First-principles data

## clean, 2×1-reconstructed (001) face of silicon, band of the wag of PH2 bonded to Ge (one mode per cell) at the reacting site after the step PH3(g) → PH2* + H* (at the two atoms of one dimer (bare Ge and bare Ge)), 2.4 nm² cell
rev-vdW-DF2 results
remark: the product may have lower forms
ω_harm: 630 cm^-1

## hydroxylated monoclinic HfO2(-111), with 2.3 terminal OH and 2.3 bridging OH per nm², band of the bend of OH bonded to two Hf (the higher in wavenumber of 2 such; 2 modes per cell) at the reacting site before the step OH* + EtSH → SEt* + H2O, 1.3 nm² cell
PBEsol results
remark: such values missed their lab check in r2SCAN+rVV10
intensity-weighted ⟨ν̃_harm⟩: 1139 cm^-1

## alpha-quartz SiO2 in P3221, C on Si's site next to interstitial Cu, charge +1, C2 symmetry, local vibrational mode: the highest of 4
HSE06 at r²SCAN's lattice results
remark: its lab check passed, but had no case like this; the structure may be metastable in r2SCAN; may lie within the host's longitudinal optical band
harmonic vibrational wavenumber: 1271 cm^-1

## β-silicon nitride, C at the Si position (C_Si), charge +1, Cs symmetry, local vibrational mode: the highest of 2, mainly a stretch of N-C
HSE06 at r²SCAN's lattice results
harmonic vibrational wavenumber: 1305 cm^-1